Crystal & Symmetry & System & Method & Remark & Mean electron mass [m_e] \\
\hline
Bi2Te3 & Pnma & 2D slab, 1 layer & r²SCAN+D3(BJ) & doubtful & 0.13 \\